{"compound": "Ti4N5", "space_group": "I4/m", "system": "(100) surface, 13.2 Å film", "method": "optB88-vdW", "remark": "doubtful: it includes the strain energy of another functional's geometry", "E_surf [J/m2]": 1.71}
{"compound": "orthorhombic intermetallic TaRh", "space_group": "No. 51", "system": "(001)-oriented surface, 4.8 Å film", "method": "PBEsol", "E_surf [J/m2]": 2.33}
{"compound": "rhombohedral C2NTa4", "space_group": "No. 166", "system": "(11-20)-oriented surface, 7.8 Å film", "method": "MACE-MPA-0 (machine-learned potential)", "E_surf [J/m2]": 2.66}
{"compound": "orthorhombic In2STe2", "space_group": "No. 44", "system": "(100)-oriented surface, 8.7 Å film", "method": "r2SCAN+D4", "E_surf [J/m2]": 0.41}
{"compound": "MoCr2", "space_group": "P63/mmc", "system": "(10-10) surface, 8.2 Å film", "method": "HSE06", "remark": "doubtful: it includes the strain energy of another functional's geometry", "E_surf [J/m2]": 3.24}
{"compound": "orthorhombic intermetallic CaNiGa2", "space_group": "No. 63", "system": "(110)-oriented surface, 7.4 Å film", "method": "vdW-DF", "remark": "doubtful: it includes the strain energy of another functional's geometry", "E_surf [J/m2]": 1.10}
{"compound": "tetragonal potassium silver carbide (KAgC2)", "space_group": "No. 123", "system": "(110)-oriented surface, 6.0 Å film", "method": "PBEsol", "E_surf [J/m2]": 0.15}
{"compound": "tetragonal Br2Cl4K2Mn", "space_group": "No. 139", "system": "(101)-oriented surface, 22.6 Å film", "method": "vdW-DF2", "remark": "doubtful: it includes the strain energy of another functional's geometry", "E_surf [J/m2]": 0.15}
{"compound": "rhombohedral indium bismuth selenide (InBiSe2)", "space_group": "No. 160", "system": "(11-20)-oriented surface, 4.2 Å film", "method": "optB86b-vdW", "remark": "doubtful: it includes the strain energy of another functional's geometry", "E_surf [J/m2]": 0.39}
{"compound": "cubic intermetallic BeCu", "space_group": "No. 221", "system": "(110)-oriented surface, 9.4 Å film", "method": "r2SCAN+D4", "remark": "doubtful: it includes the strain energy of another functional's geometry", "E_surf [J/m2]": 2.18}
{"compound": "HoOF", "space_group": "R-3m", "system": "(10-11) surface, 6.4 Å film", "method": "PBEsol", "E_surf [J/m2]": 0.86}
{"compound": "Cd5SSe4", "space_group": "I-4", "system": "(100) surface, 14.3 Å film", "method": "r2SCAN", "E_surf [J/m2]": 0.67}